{"compound": "B1 ZnO", "system": "+0.75% biaxial strain in the (110) plane", "experiment": "unstrained ZnO (wurtzite, P63mc): band gap = 3.37 eV (bulk)", "method": "GLLB-SC", "computed bandgap [eV]": 2.15}
{"compound": "SrCuTeF", "space_group": "P4/nmm", "system": "+1.2% uniaxial strain along [100]", "method": "HSE06 hybrid DFT", "computed bandgap [eV]": 2.48}